| Crystal | Symmetry | Case | Functional | Remark | Fermi level above the bulk VBM at which the defect at the core changes between charge states 0 and -1 [eV] | ε(0/-1) − E_VBM in the bulk [eV] |
|---|---|---|---|---|---|---|
| gallium(III) nitride (GaN) | P6_3mc, hexagonal | cadmium on the gallium sublattice at a threading edge dislocation with b = 1/3⟨11-20⟩, Burgers vector 1/3⟨11-20⟩, line along [0001], glide plane (1-100), core structure: 5/7 ring, one defect per 10.4 Å of line | r2SCAN | not checked against measurements | 1.28 | 0.22 |